First-principles data

Within r2SCAN, the (031) surface of Mn2Pd5Zn in Pbam is found to have a surface energy σ of 1.64 J/m^2.
Within r2SCAN+rVV10, the (001) surface of Ag2CdGeTe3S in Cm is found to have a surface energy σ of 0.36 J/m^2.
Within r2SCAN+U, La2MgMnO6(01-15) in R-3, rhombohedral is found to have a surface energy σ of 1.60 J/m^2.
double perovskite Ba2InTaO6(100) was studied in r2SCAN, where its surface energy σ equals 1.20 J/m^2.